Computed values

Compound; Space group; Theory; Result
ZrCoAu; Cmcm, #63; r²SCAN; "d ln M/d ln V 1.65; bulk modulus 150 GPa"
In4SnS7; Pc; r2SCAN+rVV10; "elastic shear modulus 12.2 GPa; Young's modulus 31.6 GPa; Poisson coefficient 0.30; mass density 4.03 g/cm³; bulk modulus 25.8 GPa; universal elastic anisotropy (AU) 0.79"
Dy2Pt7In16; Cmmm, #65; r²SCAN; "In 5p electron count per atom (filled states) 2.0; occupied In 5p band centre relative to EF -3.52 eV"
Mg2TiSn; P4/mmm, #123; r²SCAN; magnitude of the Ti spin magnetic moment with spin-orbit coupling 1.38 μ_B
SrAlSb; Pnma; r2SCAN+rVV10; "electric field gradient Vzz at Sr 3.45 ×10²¹ V/m²; electric field gradient asymmetry η at the strontium nucleus 0.15; abs(CQ) for Sr 25.5 MHz; maximum strontium nuclear quadrupole resonance (NQR) frequency 4.24 MHz; electric field gradient Vzz at Al 2.68 ×10²¹ V/m²; electric field gradient asymmetry η at the aluminum nucleus 0.83"
YSc5Ga6; Immm, #71; r²SCAN; "average Y Bader charge 1.37 e; average Sc Bader charge 1.37 e; average Ga Bader charge -1.37 e"
WNiIr2; I4/mmm; r²SCAN; B0 334 GPa
CrFe3Ir4; I4/mmm, #139; r²SCAN; "electronic density of states N(EF) with SO coupling 0.61 per eV per atom; E_coh with spin-orbit coupling 5.54 eV per atom"